{"compound": "Mo(110) with one threefold-site O atom per two top-layer Mo atoms (2×1 periodicity)", "system": "surface Mo atom (bonded to 2 O and 10 Mo, and to S of the adsorbate; 1.1 Å below the adsorbate-free surface's top heavy atom) beside reacted H2S (split into SH (on Mo) and H (on Mo)), areal coverage of 0.89 per square nanometer", "method": "r2SCAN ΔSCF on r2SCAN+rVV10 geometries", "remark": "other products may be lower", "Mo 3d5/2 core-level binding energy (CLBE, Fermi-level reference, aligned to one measured peak) [eV]": 228.30, "Mo 3d5/2 CLS relative to the substrate component [eV]": 0.41, "initial-state contribution to the Mo 3d5/2 core-level shift relative to the substrate peak [eV]": 0.50, "screening component of the substrate-referenced molybdenum 3d5/2 binding-energy shift [eV]": -0.09}